DFT results

| Formula | Symmetry | Method | rms vibrational amplitude of calcium along a single axis at T = 0 K [angstrom] | rms vibrational amplitude of gallium along a single axis at T = 0 K [angstrom] | rms vibrational amplitude of arsenic along a single axis at T = 0 K [angstrom] |
|---|---|---|---|---|---|
| CaGa2As2 | #194 | DFT (r2SCAN) | 0.053 | 0.044 | 0.041 |